Calculations on Y3Mg3ZnGa2 (P-62m) with DFT (r2SCAN) yield a zinc electric field gradient (Vzz) of -0.04 ×10²¹ V/m², a gallium electric field gradient (Vzz) of -4.35 ×10²¹ V/m², a ηQ(Ga) of 0.00, a Ga quadrupolar coupling constant CQ (absolute value) of 18.0 MHz and a highest NQR transition frequency for Ga of 9.00 MHz. Calculations on H6 K1 Na2 Rh1 (P-3m1) with DFT (r2SCAN) yield a shortest Rh–H bond length of 1.66 Å, a shortest Na–H bond length of 2.27 Å and a shortest K–H bond length of 2.67 Å. Calculations on Cu1 Ga1 Pd3 (Cmcm) with DFT (r2SCAN) yield a C44 of 90.3 GPa, a C55 of 45.1 GPa and a C66 of 89.4 GPa. Calculations on Hf2 Mo1 Pd1 (Fm-3m) with DFT (r2SCAN) yield a shortest Hf–Mo bond length of 2.85 Å and a shortest Hf–Pd bond length of 2.85 Å. Calculations on Au1 Ba2 Ni1 (Amm2) with DFT (r2SCAN) yield a shortest Ni–Au bond length of 2.64 Å, a shortest Ba–Ni bond length of 3.19 Å and a shortest Ba–Au bond length of 3.31 Å. With DFT (r2SCAN), we obtain for γ2-AuZn3 an ε2^inter(0.5 eV) of 102, an ε2^inter(0.75 eV) of 59, an ε2^inter(1 eV) of 30, an ε2^inter(1.25 eV) of 26, an ε2^inter(1.5 eV) of 31 and an ε2^inter(2 eV) of 36. Calculations on Ni3P (P42/n) with DFT (r2SCAN) yield a mean Bader basin volume V_Bader of Ni of 10.2 Å^3 and a mean Bader basin volume V_Bader of P of 12.0 Å^3. With DFT (r2SCAN), we obtain for Hf3TiIn (Cmcm) a number of electrons in occupied 5d states per Hf atom of 3.1, a barycentre of the filled part of the Hf 5d band referenced to the Fermi energy of -1.53 eV, a number of electrons in occupied 3d states per Ti atom of 2.8, a barycentre of the filled part of the Ti 3d band referenced to the Fermi energy of -1.18 eV, a number of electrons in occupied 5s states per In atom of 1.1 and a barycentre of the filled part of the In 5s band referenced to the Fermi energy of -6.18 eV. With DFT (r2SCAN), we obtain for Au1 Ba1 In1 Sr1 (Amm2) a bandgap calculated with spin–orbit coupling (SOC) of 0.00 eV. Calculations on Ge2 La1 Zn2 (P4/nmm) with DFT (r2SCAN) yield an average interband ε₂ between 800 and 2500 nm of 32. With hybrid DFT (HSE06), we obtain for P2 Rb2 S7 Y1 (C2) a calculated min. direct gap of 3.26 eV and a bandgap calculated with spin–orbit coupling (SOC) of 3.25 eV. With hybrid DFT (HSE06), we obtain for Cr1 K1 P2 S2 Se5 (C2) a calculated min. direct gap of 2.67 eV.